Calculated properties

According to r²SCAN, an O atom (bonded to 1 In, 1 Ga and 1 Zn at 1.83 to 2.04 Å) in amorphous form of InGaZnO4 (defect-free, quenched sample 3) (remark: such values missed their lab check; a learned potential made the glass) has a ¹⁷O quadrupolar coupling constant C_Q of 4.53 MHz and a quadrupolar asymmetry parameter ηQ of 0.69.